Computed values

[r²SCAN] tetragonal La-Mg-Ga-Al compound La2MgGa4Al3 [#115]: Mg quadrupolar coupling magnitude = 4.71 MHz, highest Mg NQR frequency = 1.41 MHz
[r²SCAN] orthorhombic Ir-Pd-Zn compound IrPd2Zn8 [#71]: bulk modulus = 135 GPa
[r²SCAN] Ba2MgAu3Ga4 [P-4m2]: imaginary dielectric function ε2 (interband only) at 3 eV = 9.3, imaginary dielectric function ε2 (interband only) at 5 eV = 5.9
[r²SCAN shifted to the HSE06 gap] monoclinic NbAsO4 [#4]: b-axis refractive index at 589 nm = 1.97, na(589 nm) = 2.04, refractive index n for 589 nm light polarised normal to (001) = 2.11
[r²SCAN+rVV10] monoclinic In5Cl4F3 [#12]: in-plane conduction-band effective mass = 0.53 m_0, DOS effective mass md* of the conduction band = 0.88 m_0, effective DOS Nc (T = 300 K) = 2.1e+19 cm^-3, gap to the next-higher conduction band = 0.37 eV, effective mass (holes) = 0.96 m_0, in-plane mh* = 1.2 m_0
[r²SCAN] orthorhombic lanthanum iridium silver germanide La2IrAgGe4 [#38]: real relative permittivity (n² − k²) at 633 nm = 1.1, ε″(633 nm) = 16
[r²SCAN] rhombohedral yttrium indium oxide [#167]: 2p orbital population per O atom (occupied states) = 5.0, centroid of the occupied O 2p PDOS (E_VBM = 0) = -1.81 eV
[r²SCAN] orthorhombic hafnium nickel phosphide HfNiP [#62]: absorption cross section per particle volume (C_abs/V) for a small sphere immersed in water, 400 to 700 nm = 13 μm²/μm³, absorption cross section per particle volume (C_abs/V) for a small sphere immersed in water, 700 to 1350 nm = 5.1 μm²/μm³
[r²SCAN] monoclinic SrSc4Si5O17 [#11]: energy spacing of the two uppermost valence bands = 0.00 eV
[r²SCAN] tetragonal V-W-Ru compound V2WRu3 [#123]: DOS at EF with SOC = 0.86 per eV per atom, cohesive energy with SOC = 6.02 eV atom⁻¹
[r²SCAN] orthorhombic Ti-Rh-Pd compound Ti2RhPd2 [#63]: first-neighbor distance r(Ti–Pd) = 2.61 Å, first-neighbor distance r(Ti–Rh) = 2.74 Å
[r²SCAN] tetragonal zirconium ruthenium rhodium boride ZrRu2RhB [#123]: lightness (L*) = 75, CIELAB a* = 2, CIELAB b* = -7, chroma (C*ab) = 8